Computed values

DFT (r2SCAN) gives alpha-tin (at a pressure of 2 GPa) a density of states within about 0.2 eV of the Fermi level of 0.020 states/eV per atom.